LDA gives polar Pca2₁ HfO2 with cation-site Al and anion-site H fractions of 6.25% and 3.12% respectively (stress-free, one quasi-random Hf30Al2O62H2 cell, single domain, axis 1 the long one and 3 along the polarization as counted from fluorite) (remark: not checked against measurements) an elastic constant C11 of 390 GPa, an elastic constant C22 of 394 GPa, an elastic constant C33 of 378 GPa, an elastic constant C23 of 133 GPa, an elastic constant C13 of 124 GPa and an elastic constant C12 of 155 GPa.